First-principles data

At the BEEF-vdW level, La6As2SbBiP2 (C2/m, No. 12) (remark: doubtful: it includes the strain energy of another functional's geometry) shows a La6As2SbBi3–La6As2SbP3 mixing energy (C2/m endmembers as reference) of 39.93 meV/atom.